According to RPBE//r2SCAN+rVV10, dicarbonyl(cyclopentadienyl)(ethyl)ruthenium adsorbed on bare Mo(110) (1.12 nm² cell) (remark: not checked against measurements) has an energy of molecular adsorption, with negative values meaning bound of -1.33 eV. At the RPBE ΔSCF on r2SCAN+rVV10 geometries level, a C atom (in C14H17Ru; bonded to 2 H and C, and to Ir of the surface) of the adsorbed product of the step Ru(EtCp)2 → C14H17Ru* + H* (Ru(EtCp)2 dissociates at a C-H bond of an ethyl's CH3) on Ir(111), with a quarter layer of O in fcc hollows (2×2) (coverage 0.98 per nm²) (remark: not checked against measurements; the product may have lower forms) shows a core-level C 1s binding-energy shift (relative to C bonded to 2 H and 2 C in gaseous Ru(EtCp)2, after adding the adsorbate-free surface's work function) of -2.04 eV. At the ωB97M-V//ωB97X-D3(BJ) level, gaseous FeO2⁺ (rearranged, cation of: iron dioxide) (remark: spin-contaminated; lacks the spin-orbit correction) shows a lowest-energy spin multiplicity of 4. At the r2SCAN ΔSCF on r2SCAN+rVV10 geometries level, an N atom (bonded to H, and to O of the surface; accepting 2 H bonds from O) of intact adsorbed NH on hydroxylated α-Al$_{2}$O$_{3}$(0001) termination with 15.3 μ-OH/nm² (0.73 nm⁻² coverage) (remark: not checked against measurements; at best metastable, as a reacted form is lower) shows a N 1s BE shift, initial-state part (reference: N bonded to 3 H in gas-phase NH$_{3}$) of -0.84 eV. According to r2SCAN+rVV10, one H2 molecule in hydrogenated amorphous silicon nitride (SiN:H) with 20% H (modelled as Si44N62H26) (at one cell's lowest site, centred 2.17 Å from the nearest atom of the undisturbed glass, closest contact H to H 2.12 Å) (remark: not checked against measurements; the glass is a bond-switching model) has an insertion energy (from the gas phase, negative when bound) of -0.07 eV and a vibrational zero-point contribution to the solution energy E$_{sol}$ of 0.10 eV. According to ωB97M-V//ωB97X-D3(BJ), the gas-phase dissociation C4F10⁺ → n-C3F7 + CF3⁺ (parent molecule: decafluorobutane) (remark: not checked against measurements) has a 0 K dissociation energy of 0.82 eV. At the HSE06 on r2SCAN geometries level, a Ga atom (neighbours O at 1.89, 1.91, 1.93, 1.93 and 2.01 Å; nearest metal Ga at 2.87 Å; 3.29 Å from the defect) at an O vacancy holding one H (charge 0; as H on metal; the missing O was bonded to 3 Ga; nearest metals Ga at 1.8 Å, Ga at 1.9 Å, Ga at 2.2 Å, Ga at 3.3 Å and In at 3.9 Å) in amorphous In-Ga oxide (In:Ga = 1:5) (remark: not checked against measurements; a learned potential made the glass; the structure isn't a minimum in HSE06; this method's Ga and In couplings were 30 to 70% too small in two measured radicals; the isotropic part lacks core polarization; this form is never the stable one in HSE06) shows a Fermi contact term of the ⁶⁹Ga nucleus of 117 MHz, a ⁶⁹Ga principal hyperfine coupling (smallest in magnitude) of 112 MHz, a principal ⁶⁹Ga hyperfine coupling constant of intermediate magnitude of 113 MHz and a principal value of A(⁶⁹Ga) with the largest magnitude of 125 MHz. According to r2SCAN on r2SCAN+rVV10 geometries, (Y_Zr, V_O) defect pair at the 180° domain wall parallel to (010) in the polar orthorhombic Pca2₁ phase of ZrO$_{2}$ (tetragonal order retained and polar layers in registry across the DW, defect charge +1, sites (0, 0, 0) and (0.25, -0.25, -0.25) of the nonpolar reference cell, O site coordination 3, 1 pair/54 Å² of DW, DW propagation by intra-tetrahedral O displacement) (remark: not checked against measurements) has an intrinsic domain-wall motion barrier (no defect) for the same wall area of 0.056 eV. According to a collision-limit estimate on ωB97M-V//PBE0-D3(BJ) with Lindemann falloff, the gas-phase reaction Sc(acac)3 → Sc(acac)2 + acac (acac: acetylacetonate) (remark: not checked against measurements) has a log₁₀ k$_{ub}$ (s⁻¹), upper bound at T = 300 °C and p(N$_{2}$) = 100 Pa of -24.4. According to r2SCAN-D4//rev-vdW-DF2, solid Zn(C8H14NO2)2 (C8H14NO2 has SMILES CCCN=C(C)C=C([O-])OC) (molecular crystal, space group P-1, 2 formula units per primitive cell) (remark: the same calculation in rev-vdW-DF2 missed its lab check on differences between like compounds) has a sublimation energy excluding zero-point and thermal contributions of 134.9 kJ mol⁻¹, a solid-to-gas enthalpy change at 298 K of 131.2 kJ mol⁻¹ and a D4 term of the sublimation energy excluding zero-point and thermal effects of 85.4 kJ mol⁻¹. According to ωB97M-V/SMD//B3LYP-D4 with no outer waters and a literature proton hydration energy, H⁺ release from H$_{2}$CO$_{3}$ forming HCO$_{3}$⁻ in aqueous medium (ligand, in any protonation state: carbonate) (remark: this method missed its lab check; the method's mean absolute error on like measurements is 3.0 log units) has a negative base-10 logarithm of the acid dissociation constant at 25 °C of 1.9 and a standard Gibbs energy of reaction (Δ$_{r}$G°) at 25 °C of 10.8 kJ mol⁻¹. According to PBE0-D3(BJ)//ωB97X-D3(BJ), dissociative ionization of gas-phase CFCl$_{2}$I by electron impact to give CFClI⁺ + Cl + 2e⁻ has a thermochemical threshold at 0 K of 10.99 eV. At the ωB97X-D3(BJ) level, gaseous MoCl5(NHMe2)⁺ (singlet, cation of: pentachloro(dimethylamine)molybdenum) (remark: a ground state's spin is unsure) shows a vibrational zero-point energy of 2.870 eV. At the scalar-relativistic PBE0 level, an isolated pair of neutral Ne and K atoms (lowest electronic state found, relative to the separate atoms) (remark: not checked against measurements) shows an interaction energy at a separation of 0.125 Å of 9670.5 eV, an interaction energy at a separation of 0.15 Å of 7104.4 eV, an interaction energy at a separation of 0.2 Å of 4146.2 eV, an interaction energy at a separation of 0.25 Å of 2601.5 eV, an interaction energy at a separation of 0.3 Å of 1739.0 eV and an interaction energy at a separation of 0.35 Å of 1230.4 eV. According to rev-vdW-DF2, the loss of one H atom from adsorbed CHNH to the Ru(10-15) surface, leaving HCN* and H* has a length of the breaking N-H bond in the transition state of 1.39 Å, a TS imaginary mode frequency with a frozen slab (absolute value) of 1151 1/cm, a Bader charge on the adsorbate in the transition state (net) of -0.79 e and a ΔZPE‡ (forward) of -0.15 eV. At the PBE0-D3(BJ)//ωB97X-D3(BJ) level, Ga⁻ formation from gaseous Ga(O$_{2}$CH) by electron attachment with loss of neutral O$_{2}$CH (remark: not checked against measurements; an atom's spin-orbit lowering may be too small) shows a thermochemical threshold at 0 K of 4.28 eV. According to r2SCAN+rVV10, one tantalum atom on an unsupported 1T-phase TiS$_{2}$ monolayer with one sulfur vacancy on the upper side (at the site where it settles coming from above, 47 atoms per repeat unit of the sheet) has a work function on the adatom side of the sheet of 4.91 eV. According to RPBE + defect scattering theory, Ru at a substitutional site in Nb (Im-3m) has a dρ_0/dc (c → 0) of 1.50 μΩ cm per at.%. At the ωB97M-V/SMD//B3LYP-D4 level, nucleophilic cleavage of the Si–O bond in SiH$_{3}$-OH by aqueous F⁻ (explicit solvation by 3 further H2O, 1 mol dm⁻³ etchant, by an associative mechanism) (remark: this method missed its lab check; the change with temperature is unreliable; rough, as its top isn't a saddle) shows a Gibbs energy of activation at 80 °C taken as the largest increase from the reactants or any preceding minimum of 91.3 kJ mol⁻¹ and a base-10 logarithm of the per-bond Eyring rate in s⁻¹ at 80 °C and an etchant concentration of 1 mol L⁻¹ of -0.6. According to r²SCAN, ordered Mn-for-Al substitution (1 per 8 Al sites) in AlN (P6$_{3}$mc) (wurtzite phase, neutral Al$_{7}$MnN$_{8}$ cell with P3m1 symmetry, under uniaxial tensile stress in the [0001] direction) has a lateral strain in the [2-1-10] direction at 1% elongation of -0.2 %, a lateral strain in the [2-1-10] direction at 2.5% elongation of -0.6 %, a lateral strain in the [2-1-10] direction at 5% elongation of -1.2 %, a lateral strain in the [2-1-10] direction at 7.5% elongation of -1.6 %, a lateral strain in the [2-1-10] direction at 10% elongation of -1.8 % and a lateral strain in the [2-1-10] direction at 12.5% elongation of -2.0 %. According to RPBE//rev-vdW-DF2, the surface reaction AlH(CH$_{3}$)Cl_ads → AlH(CH$_{3}$)_ads + Cl_ads on IrAl(110), Al/Ir termination has a saddle-point energy with respect to the gaseous reactant of -1.99 eV. According to HSE06, interstitial H in amorphous InGaZnO$_{4}$ (cooling rate of 270 × 10¹² K/s) (168-atom cell, configuration 3) (remark: a learned potential made the glass; not checked against measurements; the RPA puts such levels lower in energy) has a thermodynamic transition level (+1/-1) below E$_{C}$ (most favorable site per charge state, only hydride configurations at q = -1) of -1.02 eV and a (+1/-1) charge transition level below the conduction band minimum, between the most stable site of each charge state of -0.72 eV. According to r²SCAN, interstitial N in cubic BAs (F-43m) (charge +1) has a nearest-neighbor N–B distance of 1.38 Å and an interatomic separation r(N-As) for the 2 As atoms closest to N of 1.86 Å. According to HSE06 on r2SCAN geometries, an O atom (bonded to 3 In and 1 Zn; 3.38 Å from the defect) at an O vacancy (charge +2; the missing O was bonded to 1 In, 1 Ga and 2 Zn; nearest metals Zn at 2.3 Å, In at 2.7 Å, Zn at 2.7 Å, Ga at 2.9 Å and Ga at 3.3 Å) in amorphous mixed oxide of indium, gallium and zinc in the atomic proportions 3:1:2 (remark: such values missed their lab check; a learned potential made the glass) has an electric quadrupole coupling constant C_Q of the O-17 nucleus of 3.02 MHz. At the B3LYP-D4/C-PCM level, the intermediate in the aqueous cleavage of the Si-O bond of Si(CH3)3-OSi(CH3)2(OSi(CH3)3) by OH⁻ (3 further explicit waters, etchant at 1 mol/L, associative path; at this point: adduct) shows a length of the Si–O bond to the leaving group of 1.856 Å. According to LAK + Boltzmann transport, Si-terminated CaF2-type NiSi$_{2}$(111) with randomly deposited, annealed O at a coverage of 15.9 atoms nm⁻² (151 Å² surface cell, as-cut distance 0.78 Å from the topmost layer to the (Ni) layer beneath, average of 2 structures) (remark: the same calculation in r2SCAN missed its lab check on pure metals) has a 1 - p (0 for a specular surface) of 0.747 and an excess resistivity × film thickness per surface, thick-film limit of 23.40 μΩ cm nm. At the r2SCAN+rVV10 level, a free-standing (101) slab of tetragonal (P42/nmc) HfO$_{2}$ with 6 cation layers (3.6 × 3.6 × 5.2 Å cell setting, bare surfaces, 2 Hf replaced by In in the 2nd cation layer and 1 O removed from the slab per 45 Å² cell) (remark: not checked against measurements; the doped film is only metastable; the k-mesh can miss a band edge) shows an ionization energy of the surface near the dopants of 6.24 eV, an ionization potential on the side away from the dopants of 7.16 eV, an electron affinity of the surface near the dopants of 2.45 eV, an E$_{vac}$ − E$_{CBM}$ at the far surface of 3.37 eV and a calculated E$_{gap}$ (counting any surface states) of 3.78 eV. At the r²SCAN level, a Zn atom (bonded to 3 O; to 4 O without the defect; 1.71 Å from the defect) at an O vacancy (charge 0; the missing O was bonded to 1 In and 2 Zn; nearest metals In at 1.7 Å, Zn at 1.7 Å, Zn at 2.6 Å, In at 3.5 Å and In at 3.6 Å) in amorphous indium-zinc oxide (5:1 In:Zn) (remark: not checked against measurements; a learned potential made the glass; with the core hole its sign may differ) shows a Zn 1s binding energy shift without final-state effects, relative to the Zn average in the defect-free film of 0.72 eV and an initial-state zinc 1s core-electron binding energy minus that of the same atom without the defect of 0.83 eV. According to r2SCAN+rVV10, the reaction Ge2H6(g) + H* → GeH3* + GeH4(g) (exchange with a surface group; the molecule's Ge atom gives one of its own H atoms to the leaving group, and takes the surface's) at a surface Si atom on Si(001)-2x1:H containing one C atom in the subsurface position right below the reaction site (2.36 nm² supercell) (remark: not checked against measurements) has an E$_{ads}$ of the unreacted molecule (negative = bound) of -0.34 eV, an overall reaction energy, from separated reactants to separated products of -0.10 eV, an E(adsorbed products) − E(separated reactants), before desorption of -0.26 eV and a product desorption energy of 0.15 eV. At the PBE0-D3(BJ)//ωB97X-D3(BJ) level, dissociative ionization of gas-phase P(O)H$_{2}$ by electron impact to give PH$_{2}$⁺ + O + 2e⁻ (remark: not checked against measurements) shows a thermochemical threshold at 0 K of 14.59 eV. At the PBEsol level, TaN (P-6m2) (WC-type structure, in uniaxial strain normal to (11-20), lateral lattice held) (remark: not checked against measurements) shows a theoretical strength in uniaxial strain, taken at the first true-stress peak of 71.8 GPa and an engineering strain at the peak of the tensile stress–strain curve of 27 %. At the rev-vdW-DF2 level, the transition state of hydrogen in-diffusion at the Al–Rh-terminated RhAl(110) surface (the most weakly bound atom of an adsorbed layer of 10.6 H atoms/nm² (8 per cell), with the others left on the surface, between its most stable site up to 2.15 Å deep and that 2.15 to 4.3 Å deep) shows a height of the hydrogen atom over the uppermost atoms of the pristine surface of -2.23 Å, a H–Rh NN distance of 1.67 Å, a H–Al NN distance of 1.78 Å, a minimum separation between this H and the remaining H adatoms of 3.46 Å and a Bader net atomic charge Q(H) of -0.48 e.